Simulation summary

compound	space group	functional	E$_{form}$ [eV/atom]
In$_2$AgCu$_2$Co$_3$	R3m, rhombohedral	HSE06 hybrid DFT	-0.01
Ca$_2$OSe	P4/nmm, tetragonal	MS1	-2.52